DFT results

ωB97M-V//ωB97X-D3(BJ) run on gaseous Zr(NEt2)2, name: bis(diethylamido)zirconium (remark: a ground state's spin is unsure; spin-contaminated) finished: Zr 4d character of the orbital vacated on vertical ionization = 47 %, vacated-MO fraction outside the free atoms' occupied AO shells (vertical ionization) = 4 %